DFT results

Q: What does LDA give for the Pb_Ni defect in Ni (1 out of 27)?
A: The density of states within about 0.4 eV of the Fermi level is 1.618 states/eV per atom, the spin polarisation near the Fermi level is -52.13 % and the largest spin moment on one atom is 0.616 μB.

Q: What does PBEsol give for the Bi_Ta defect in hexagonal Ta₂N (P3̄1m, No. 162) (1 out of 18)?
A: The density of states within about 0.4 eV of the Fermi level is 0.404 states/eV per atom.

Q: What does HSE12 give for the neutral Ni_Pt defect in Ca3 Ni7 Pt2 (R3̄m, No. 166) (simulation box of 36 atoms)?
A: The density of states within about 0.4 eV of the Fermi level is 0.241 states/eV per atom, the spin polarisation near the Fermi level is -17.01 % and the largest spin moment on one atom is 1.006 μB.

Task: estimate the r2SCAN+rVV10 result for Cr1 Mo1 N4 Nb2 (C2/m, No. 12).
Answer: density of states within about 0.4 eV of the Fermi level 0.190 states/eV per atom and largest spin moment on one atom 2.386 μB

Q: What does HSE06 give for a neutral Sn-on-Au antisite in CuAuSn (F-43m) (24-atom cell)?
A: The density of states within about 0.4 eV of the Fermi level is 0.313 states/eV per atom.

Q: What does HSE06 give for the Zr_Co defect in Co1 Pt3 (Pm3̄m, No. 221) (1 out of 8)?
A: The density of states within about 0.4 eV of the Fermi level is 0.533 states/eV per atom, the spin polarisation near the Fermi level is -1.62 % and the largest spin moment on one atom is 2.541 μB.

Task: estimate the MS-B86bl result for Nb1 Pt1 Ru2 (P4/mmm, No. 123).
Answer: density of states within about 0.4 eV of the Fermi level 0.729 states/eV per atom

Q: What does optB88-vdW give for Sb substituting for Ge in Hf3Ge2 (P4/mbm) (1 in 12)?
A: The density of states within about 0.4 eV of the Fermi level is 0.661 states/eV per atom.

Q: What does LDA give for Ti6Rh8NiPd (I4/mmm) (remark: doubtful: the average over energy may be far from the value at the Fermi level itself, and can even change the other way)?
A: The density of states within about 0.4 eV of the Fermi level is 0.813 states/eV per atom.

Task: estimate the HISS result for CrB-type ZrAl (Cmcm).
Answer: density of states within about 0.4 eV of the Fermi level 0.486 states/eV per atom

Task: estimate the r2SCAN result for Be15 Cu16 Fe1 (Fm3̄m, No. 225).
Answer: density of states within about 0.4 eV of the Fermi level 0.289 states/eV per atom, spin polarisation near the Fermi level -13.56 % and largest spin moment on one atom 2.751 μB

Task: estimate the r2SCAN result for Cu1 O6 Pd3 (R3, No. 146).
Answer: density of states within about 0.4 eV of the Fermi level 0.524 states/eV per atom